Simulation summary

## a-In–Ga–Zn–O with cation ratio In:Ga:Zn = 1:3:6, In atom (bonded to 5 O and 1 H; to 6 O without the defect; 1.94 Å from the defect) at an O vacancy holding one H (charge -1; as H on metal; the missing O was bonded to 1 In, 1 Ga and 2 Zn; nearest metals Zn at 1.6 Å, Zn at 1.8 Å, Ga at 2.2 Å, In at 2.3 Å and Zn at 2.6 Å)
HSE06 on r2SCAN geometries results
remark: such values missed their lab check, which had only other elements; a learned potential made the glass; it may ionize in a larger cell; metals trap two of the electrons, and in HSE06 such forms are almost never as stable as charge +1
¹¹⁵In NMR quadrupolar coupling parameter C_Q: 289 MHz

## amorphous In-Ga oxide (In:Ga = 2:1), In atom (bonded to 6 O; 3.71 Å from the defect) at interstitial H (charge -1; as H on metal; nearest metals In at 1.9 Å, In at 1.9 Å, Ga at 2.3 Å, In at 3.2 Å and Ga at 3.3 Å)
DFT-r2SCAN results
remark: such values missed their lab check, which had only other elements; a learned potential made the glass; usually not the lowest form at this charge
¹¹⁵In NMR quadrupolar coupling parameter C_Q: -74 MHz
electric-field-gradient (EFG) asymmetry η: 0.33

## a-In–Ga–Zn–O with cation ratio In:Ga:Zn = 3:1:1, In atom (bonded to 5 O; to 6 O without the defect; 2.79 Å from the defect) at an O vacancy (charge 0; the missing O was bonded to 4 In; nearest metals In at 1.8 Å, In at 1.9 Å, In at 2.3 Å, In at 2.8 Å and Zn at 3.8 Å)
HSE06 on r2SCAN geometries results
remark: such values missed their lab check, which had only other elements; a learned potential made the glass; the structure isn't a minimum in HSE06; includes a lasting rearrangement of the glass
¹¹⁵In NMR quadrupolar coupling parameter C_Q: 377 MHz

## amorphous In-Zn oxide (In:Zn = 2:1), In atom (bonded to 5 O; to 6 O without the defect; 2.93 Å from the defect) at an O vacancy (charge 0; the missing O was bonded to 3 In and 1 Zn; nearest metals In at 1.6 Å, Zn at 1.8 Å, In at 2.0 Å, In at 2.9 Å and In at 3.7 Å)
LAK on r2SCAN geometries results
remark: such values missed their lab check, which had only other elements; a learned potential made the glass; includes a lasting rearrangement of the glass
¹¹⁵In NMR quadrupolar coupling parameter C_Q: 301 MHz

## low-density non-crystalline InGaZnO4 (mass density 4.75 g/cm³), In atom (bonded to 5 O; 3.94 Å from the defect) at an O vacancy holding one H (charge -1; as H on metal; the missing O was bonded to 2 In, 1 Ga and 1 Zn; nearest metals In at 1.7 Å, Ga at 2.0 Å, In at 2.4 Å, Zn at 2.7 Å and Zn at 3.4 Å)
HSE06 on r2SCAN geometries results
remark: such values missed their lab check, which had only other elements; a learned potential made the glass; it may ionize in a larger cell; metals trap two of the electrons, and in HSE06 such forms are almost never as stable as charge +1
¹¹⁵In NMR quadrupolar coupling parameter C_Q: -213 MHz

## In-Zn-O in the amorphous phase (In:Zn at. ratio 1:2), In atom (bonded to 4 O; to 5 O without the defect; 2.54 Å from the defect) at an O vacancy (charge +2; the missing O was bonded to 2 In and 2 Zn; nearest metals Zn at 2.2 Å, In at 2.5 Å, In at 2.6 Å, Zn at 2.7 Å and Zn at 3.1 Å)
DFT-r2SCAN results
remark: such values missed their lab check, which had only other elements; a learned potential made the glass
¹¹⁵In NMR quadrupolar coupling parameter C_Q: 253 MHz
electric-field-gradient (EFG) asymmetry η: 0.66

## amorphous In-Ga-Zn oxide (In:Ga:Zn = 1:1:2), In atom (bonded to 5 O; to 6 O without the defect; 2.41 Å from the defect) at an O vacancy (charge +2; the missing O was bonded to 4 In; nearest metals In at 2.3 Å, In at 2.4 Å, In at 2.4 Å, Zn at 2.8 Å and In at 3.3 Å)
LAK on r2SCAN geometries results
remark: such values missed their lab check, which had only other elements; a learned potential made the glass; includes a lasting rearrangement of the glass
¹¹⁵In NMR quadrupolar coupling parameter C_Q: -212 MHz

## a-In–Ga–Zn–O with cation ratio In:Ga:Zn = 10:1:1, In atom (bonded to 6 O at 2.12 to 2.50 Å) (the lower in coupling of 2 such), pristine, quenched model 6
LAK on r2SCAN geometries results
remark: such values missed their lab check, which had only other elements; a learned potential made the glass
¹¹⁵In NMR quadrupolar coupling parameter C_Q: -241 MHz